Simulation summary

compound  symmetry  functional  remark  result
Rb₂NbBr₂I₄  C2/m  BEEF-vdW  doubtful: it includes the strain energy of another functional's geometry  E_form -1.26 eV per atom
Nb₇Ru₆B₈ (niobium ruthenium boride)  P6/m  DFT-PBEsol  -  density of states within about 0.4 eV of the Fermi energy 0.391 states/eV per atom